DFT results

Al4C2Si(11-20) slab (R-3m), t_film = 7.1 Å
functional: r2SCAN
valence band maximum below the vacuum level: 4.24 eV